Calculated properties

r2SCAN predicts that Ca3Y2Sb4 (Pna21) has an atomic volume of 30 A^3/atom.
r2SCAN predicts that orthorhombic SrAgAl (Imm2, orthorhombic) has a net spin moment of 0.0 Bohr magnetons per atom.
In the lab, FeO (wüstite, Fm-3m) shows a shear modulus of 47 GPa (298 K, polycrystalline average). r2SCAN+U gives tetragonal FeO (I41/acd, tetragonal) a modulus of rigidity of 34 GPa and an E-modulus of 93 GPa.
r2SCAN+rVV10 predicts that triclinic HfSnWSe6 (P1, triclinic) has a formation energy per atom of -0.8 eV per atom.
r2SCAN+rVV10 predicts that tetragonal HfNi4As4 (P4/m, tetragonal) has a D_calc of 8.94 g/cm^3, an energy relative to the most stable decomposition products of 111 meV/atom, an energy of cohesion of 4.70 eV per atom and a density of states at the Fermi level of 0.49 per eV per atom.
r2SCAN+rVV10 gives tetragonal Na2CdOF2(0 0 1) (I4/mmm, tetragonal) an E_surf of 0.4 J/m2.
r2SCAN+rVV10 predicts that ScVAsSe2 (C2/m) has a D_calc of 5.23 g/cm^3, an energy relative to the most stable decomposition products of 80 meV/atom, an energy of cohesion of 4.79 eV per atom and a density of states at the Fermi level of 0.16 per eV per atom.
r2SCAN predicts that rhombohedral NiZrN2 (R-3m, rhombohedral) has a formation energy per atom of -0.7 eV per atom.
In the lab, FeF3 (hexagonal) shows a density of 3.52 g/cm³. r2SCAN+U gives FeF3 (P2221) a D_calc of 4.25 g/cm^3 and an energy relative to the most stable decomposition products of 123 meV/atom.
HSE06 predicts that monoclinic Al4WO8 (P21/c, monoclinic) has an E (HSE06) of 389 GPa, a G_HSE06 of 157 GPa and a bulk modulus of 252 GPa.
r2SCAN+rVV10 gives Sc2VTe5 (C2/m) (remark: the magnetic order is undecided) a maximum on-site magnetic moment of 2.26 μB, a magnetization of 0.11 T, an absolute value of the spin polarization at EF of 88 % and a magnetic energy difference ΔE = E_other − EFM (lowest-energy other order) of 0.0 meV per magnetic atom.
r2SCAN+rVV10 gives YAl3Se6 (P2/m) a D_calc of 3.94 g/cm^3, an energy relative to the most stable decomposition products of 184 meV/atom and an energy of cohesion of 4.29 eV per atom.
r2SCAN+rVV10 gives NiAs-type RhBi a net spin moment of 0.0 Bohr magnetons per atom.
HSE06 predicts that Y2MoO5 (P4/m) has a formation energy per atom of -3.1 eV per atom.
r2SCAN+rVV10 fit to orders predicts that VSCl (P21/m) has a Weiss constant from a fit to ordered spin states of 1024 K and a magnetic ordering temperature T_ord in the mean-field approximation (energy-mapping method) of 1027 K.
r2SCAN predicts that tetragonal Ta2V4InSn (P4/mmm, tetragonal) has a maximum on-site magnetic moment of 2.03 μB, a magnetization of 0.00 T, an absolute value of the spin polarization at EF of 0.00 % and a magnetic energy difference ΔE = E_other − EFM (lowest-energy other order) of -280 meV per magnetic atom.
r2SCAN gives the (100) surface of LaAlTcO5 (C2/c) a VBM depth below vacuum of 4.8 eV.
r2SCAN predicts that monoclinic ScGa3O3 (C2/m, monoclinic) has an atomic volume of 14 A^3/atom.
r2SCAN+U predicts that MnFeSbO6 (Pmn21) has a formation energy per atom of -1.7 eV per atom.
r2SCAN gives ZrGe (Cmcm) a net spin moment of 0.0 Bohr magnetons per atom.
r2SCAN+rVV10 gives triclinic InSbSiSe5 (P-1, triclinic) a formation energy per atom of -0.5 eV per atom.
r2SCAN predicts that tetragonal Mn3Ir (I4/mmm, tetragonal) has a bulk modulus B0 of 133 GPa.
r2SCAN+rVV10 gives orthorhombic Nd2Pd3Sb4 (Pmma, orthorhombic) a D_calc of 8.71 g/cm^3, an energy relative to the most stable decomposition products of 37 meV/atom and a density of states at the Fermi level of 0.39 per eV per atom.
r2SCAN gives LuGaO (P21/c) a D_calc of 9.03 g/cm^3, an energy relative to the most stable decomposition products of 70 meV/atom, an energy of cohesion of 5.63 eV per atom and a density of states at the Fermi level of 0.11 per eV per atom.